Simulation summary

* clean β-Si3N4(10-10) slab, Ga atom (in CH3Ga; bonded to C, and to 2 N of the surface) of reacted GaMe3 (split into CH3Ga (on N) and 2 × CH3 (on Si)), coverage 0.76 per nm²: PBEsol ΔSCF on r2SCAN+rVV10 geometries (remark: its lab check passed, but had no case like this; its calibration, in a metal, may not carry over; other products may be lower) Ga 2p3/2 core-level binding energy (CLBE, from the surface's pre-adsorption vacuum level, aligned to one measured peak) 1123.68 eV
* clean TiN(100) surface, Ga atom (bonded to Cl, and to Ti of the surface) of intact adsorbed GaCl3, coverage 0.86 per nm²: RPBE ΔSCF on r2SCAN+rVV10 geometries (remark: its lab check passed, but had no case like this; partly dissociated, with a bond stretched by over 18%; its calibration, in a metal, may not carry over; at best metastable, as a reacted form is lower) BE(Ga 2p3/2) relative to the Fermi edge with single-line experimental calibration 1117.21 eV
* clean GaAs(110) surface, surface Ga atom (bonded to 3 As, and to F of the adsorbate; 0.2 Å below the adsorbate-free surface's top heavy atom) beside reacted F2 (split into F (on As) and F (on Ga)), coverage 0.74 per nm²: PBEsol ΔSCF on r2SCAN+rVV10 geometries (remark: its lab check passed, but had no case like this; its calibration, in a metal, may not carry over; other products may be lower) Ga 2p3/2 core-level binding energy (CLBE, from the surface's pre-adsorption vacuum level, aligned to one measured peak) 1121.61 eV
* clean β-Ga2O3(010) slab, surface Ga atom (bonded to 3 O, and to Cl of the adsorbate; level with the adsorbate-free surface's top heavy atom; one of 2 alike) beside intact adsorbed HfCl4, coverage 0.73 per nm²: r2SCAN ΔSCF on r2SCAN+rVV10 geometries (remark: its lab check passed, but had no case like this; the surface is metastable, as it has a lower form; its calibration, in a metal, may not carry over; at best metastable, as a reacted form is lower; a bond of the surface opens) Ga 2p3/2 core-level binding energy (CLBE, from the surface's pre-adsorption vacuum level, aligned to one measured peak) 1123.84 eV
* α-cristobalite SiO2(101) surface with 4.9 single silanol groups per nm², Ga atom (in C2H6Ga; bonded to H and C, and to 2 O of the surface) of the adsorbed product of the step O-GaEt2* → O-GaHEt* + CH2=CH2 (earlier: GaEt3 binds at O-H and loses Et as C2H6), coverage 0.61 per nm²: r2SCAN ΔSCF on r2SCAN+rVV10 geometries (remark: its lab check passed, but had no case like this; its calibration, in a metal, may not carry over; the product may have lower forms) Ga 2p3/2 core-level binding energy (CLBE, from the surface's pre-adsorption vacuum level, aligned to one measured peak) 1123.23 eV